First-principles data

crystal; space group; system; functional; remark; CBM effective mass [mₑ]; measured
rutile titanium(IV) oxide; #136; -1% isotropic strain within the (001) plane; DFT (r2SCAN); doubtful; 0.88; unstrained TiO2 (anatase, I41/amd): electron mass = 1 m_e (approximate)
tetragonal Ba2TiSnO6; #123; -; LAK; doubtful; 0.78; -